Computed values

| formula | case | functional | remark | lower end of the W–W bond-length range [Å] | longest W–W bond [Å] | substrate–adsorbate bond distance d(W–As) [Å] |
|---|---|---|---|---|---|---|
| adsorbate-free W (110) facet | surface W atom (bonded to 10 W, and to As of the adsorbate; 0.1 Å above the adsorbate-free surface's top heavy atom) beside intact adsorbed AsH3, coverage 0.88 per nm² | r²SCAN+rVV10 | at best metastable, as a reacted form is lower | 2.75 | 3.17 | 2.59 |